First-principles data

Compound, Space group, System, Method, Result
Ca2FeO6Os, No. 14, "gap: own, wavelength: 589, thickness: 50", r2SCAN+U with independent particles and r2SCAN+U's gap, spread of the absorption onset energy E_onset between polarisations 0.04 eV; optical absorption coefficient α at 589 nm 22.23 per μm; maximum theoretical power conversion efficiency (PCE) of a solar absorber layer 50 nm thick 21.9 %; independent-particle electronic dielectric constant 7.31
Br9MgRb3Ti, No. 156, -, r2SCAN with independent particles and HSE06's gap, spread of the absorption onset energy E_onset between polarisations 0.10 eV; independent-particle electronic dielectric constant 3.69; maximum theoretical power conversion efficiency (PCE) of a solar absorber layer 500 nm thick 14.7 %; optical absorption coefficient α at 589 nm 0.00 per μm
As2CoFe2P4, No. 14, "gap: HSE06, wavelength: 248, thickness: 500", r2SCAN with independent particles and HSE06's gap, spread of the absorption onset energy E_onset between polarisations 0.06 eV; optical absorption coefficient α at 248 nm 168.34 per μm; maximum theoretical power conversion efficiency (PCE) of a solar absorber layer 500 nm thick 20.9 %; independent-particle electronic dielectric constant 17.89
SmCuO3, Pnma, -, r2SCAN+U with independent particles and r2SCAN+U's gap, spread of the absorption onset energy E_onset between polarisations 0.13 eV; independent-particle electronic dielectric constant 9.71; optical absorption coefficient α at 589 nm 26.50 per μm; maximum theoretical power conversion efficiency (PCE) of a solar absorber layer 30 nm thick 5.8 %
As3CuRb2SiZn, No. 6, -, r2SCAN with independent particles and HSE06's gap, spread of the absorption onset energy E_onset between polarisations 0.98 eV; independent-particle electronic dielectric constant 7.90; maximum theoretical power conversion efficiency (PCE) of a solar absorber layer 500 nm thick 19.9 %; optical absorption coefficient α at 589 nm 22.03 per μm
Al18Ca3CrO48SiY9, No. 1, -, r2SCAN+U with independent particles and r2SCAN+U's gap, spread of the absorption onset energy E_onset between polarisations 0.18 eV; independent-particle electronic dielectric constant 3.96; optical absorption coefficient α at 589 nm 2.43 per μm; maximum theoretical power conversion efficiency (PCE) of a solar absorber layer 30 nm thick 3.4 %
BLuO3, No. 190, "gap: HSE06, wavelength: 589, thickness: 500", r2SCAN with independent particles and HSE06's gap, spread of the absorption onset energy E_onset between polarisations 0.60 eV; optical absorption coefficient α at 589 nm 0.00 per μm; maximum theoretical power conversion efficiency (PCE) of a solar absorber layer 500 nm thick 0.0 %; independent-particle electronic dielectric constant 3.01; V-number 60.9
DyCuO3, Pnma, -, r2SCAN+U with independent particles and r2SCAN+U's gap, spread of the absorption onset energy E_onset between polarisations 0.07 eV; independent-particle electronic dielectric constant 11.18; optical absorption coefficient α at 589 nm 49.22 per μm; maximum theoretical power conversion efficiency (PCE) of a solar absorber layer 30 nm thick 23.6 %
delafossite AgO2Sc, -, "gap: G0W0, wavelength: 193, thickness: 500", r2SCAN with independent particles and G0W0's gap, spread of the absorption onset energy E_onset between polarisations 0.00 eV; optical absorption coefficient α at 193 nm 62.82 per μm; maximum theoretical power conversion efficiency (PCE) of a solar absorber layer 500 nm thick 0.0 %; independent-particle electronic dielectric constant 4.83; V-number 19.3
InO4SiY, No. 62, -, r2SCAN with independent particles and HSE06's gap, spread of the absorption onset energy E_onset between polarisations 1.16 eV; independent-particle electronic dielectric constant 4.68; maximum theoretical power conversion efficiency (PCE) of a solar absorber layer 500 nm thick 18.3 %; optical absorption coefficient α at 589 nm 0.00 per μm
BNa6O8P3, No. 44, -, r2SCAN with independent particles and HSE06's gap, spread of the absorption onset energy E_onset between polarisations 0.53 eV; independent-particle electronic dielectric constant 3.46; maximum theoretical power conversion efficiency (PCE) of a solar absorber layer 500 nm thick 32.9 %; optical absorption coefficient α at 589 nm 8.54 per μm
As10O12S12, No. 166, "gap: HSE06, wavelength: 589, thickness: 500", r2SCAN with independent particles and HSE06's gap, spread of the absorption onset energy E_onset between polarisations 0.01 eV; optical absorption coefficient α at 589 nm 0.00 per μm; maximum theoretical power conversion efficiency (PCE) of a solar absorber layer 500 nm thick 1.7 %; independent-particle electronic dielectric constant 4.40; V-number 14.5